Compound, System, Theory, Remark, Result
Sn impurity at the bcc Mo Σ5 (210)[001] symmetric tilt GB, "solute in place of Mo, solute density per area 1.13 nm⁻²", LAK + Landauer transport, the same calculation in r2SCAN missed its lab check on pure metals' clean boundaries; may not be converged, ΔRA relative to the clean boundary 0.048 fΩ m²; specific resistance 1.04 fΩ m²; average probability of electron reflection 54.8 %; G/A (Landauer) 0.5273 ×10¹⁵ S/m²
H at the (10-13)[1-210] symmetric tilt grain boundary in hcp Ru, "interstitial, 1.5 solute atoms per nm²", r²SCAN + Landauer transport, this method missed its lab check on pure metals' clean boundaries; may not be converged, ΔRA relative to the clean boundary 0.004 fΩ m²; specific resistance 0.322 fΩ m²; average probability of electron reflection 36.2 %; G/A (Landauer) 1.124 ×10¹⁵ S/m²
Ag-decorated Σ5 (210)[001] symmetric tilt GB in face-centred cubic Ir, "solute in place of Ir, solute density per area 1.21 nm⁻²", r²SCAN + Landauer transport, this method missed its lab check on pure metals' clean boundaries; may not be converged, ΔRA relative to the clean boundary 0.059 fΩ m²; specific resistance 0.515 fΩ m²; average probability of electron reflection 51.4 %; G/A (Landauer) 0.9978 ×10¹⁵ S/m²
Ni-decorated Σ5 (310)[001] symmetric tilt GB in face-centred cubic Cu, "solute in place of Cu, solute density per area 2.47 nm⁻²", LAK + Landauer transport, the same calculation in r2SCAN missed its lab check on pure metals' clean boundaries; the solute hardly binds there; the solute's site lies off the boundary plane, ΔRA relative to the clean boundary 0.042 fΩ m²; specific resistance 0.199 fΩ m²; average probability of electron reflection 18.5 %; G/A (Landauer) 0.9303 ×10¹⁵ S/m²
asymmetric high-angle Σ27 GB in fcc Rh (35.4°) with (1 -4 1) and (-11 -4 5) terminating planes and interstitial C, "site at rank 117 of 129 in descending stability according to a machine-learned interatomic potential, solute atoms per area 1.09 nm⁻²", LAK + Landauer transport, the same calculation in r2SCAN missed its lab check on pure metals' clean boundaries, ΔRA relative to the clean boundary 0.040 fΩ m²; specific resistance 0.472 fΩ m²; mean electron reflectivity seen from the (1 -4 1) grain 53.1 %; mean electron reflectivity seen from the (-11 -4 5) grain 52.7 %; G/A (Landauer) 1.120 ×10¹⁵ S/m²
magnesium incorporated on the ruthenium sublattice at the Σ5 (310) symmetric tilt grain boundary about [001] in CsCl-type RuAl, solute concentration per unit boundary area: 3.55 nm⁻², PBEsol + Landauer transport, the same calculation in r2SCAN missed its lab check on pure metals' clean boundaries; may not be converged, ΔRA relative to the clean boundary -0.21 fΩ m²; specific resistance 2.04 fΩ m²; average probability of electron reflection 72.8 %; G/A (Landauer) 0.3575 ×10¹⁵ S/m²